Simulation summary

Q: What does r2SCAN+rVV10 give for Cs2Se3 in Cmc21, orthorhombic?
A: The net magnetic moment μ is 0.00 μ_B/atom.

Task: estimate the HSEsol result for Al2SrSe4 in I422, tetragonal.
Answer: net magnetic moment μ 0.00 μ_B/atom

Task: estimate the r2SCAN result for Zn6Sm2As7 in P3m1, trigonal (remark: 4f moments left out).
Answer: net magnetic moment μ 0.00 μ_B/atom

Q: What does PBE give for WTaC in P4/mmm, tetragonal?
A: The net magnetic moment μ is 0.00 μ_B/atom.

Task: estimate the PBEsol result for Pa2BaO6 in P4/mmm, tetragonal.
Answer: net magnetic moment μ 0.00 μ_B/atom

Q: What does r2SCAN+rVV10 give for Ag2CsAs in P4/nmm, tetragonal?
A: The net magnetic moment μ is 0.00 μ_B/atom.

Task: estimate the PBE result for SnVTi in P-3m1, trigonal.
Answer: net magnetic moment μ 0.00 μ_B/atom

Q: What does r2SCAN+rVV10 give for KSbO2 in C2/c, monoclinic?
A: The net magnetic moment μ is 0.00 μ_B/atom.

Task: estimate the r2SCAN+rVV10 result for GdNH2F2 in P21/m, monoclinic (remark: the magnetic order is undecided).
Answer: net magnetic moment μ 1.17 μ_B/atom

Task: estimate the r2SCAN result for GaInI2 in Pmma, orthorhombic.
Answer: net magnetic moment μ 0.00 μ_B/atom

Q: What does r2SCAN give for RhK3F6 in Fm-3m, cubic?
A: The net magnetic moment μ is 0.00 μ_B/atom.

Task: estimate the r2SCAN result for Ni11Co6La2C3 in R-3m, rhombohedral.
Answer: net magnetic moment μ 0.63 μ_B/atom

Q: What does PBE give for Lu2O3 in Pbcn, orthorhombic?
A: The net magnetic moment μ is 0.00 μ_B/atom.

Q: What does r2SCAN+D4 give for V2F7 in P2/c, monoclinic?
A: The net magnetic moment μ is 0.00 μ_B/atom.

Task: estimate the r2SCAN+rVV10 result for PtMnO4 in P1, triclinic.
Answer: net magnetic moment μ 0.00 μ_B/atom

Q: What does r2SCAN give for AlZn3CuTe5 in C2221, orthorhombic?
A: The net magnetic moment μ is 0.00 μ_B/atom.